DFT results

Crystal  Space group  Functional  Remark  Energy of mixing from SrGa2O4 and BaGa2O4 in the Fd-3m structure [meV/atom]
cubic ordered Ba0.5Sr0.5Ga2O4  F-43m, cubic  DFT-PBEsol  doubtful: the cell and its end members may not have kept one structure  5.561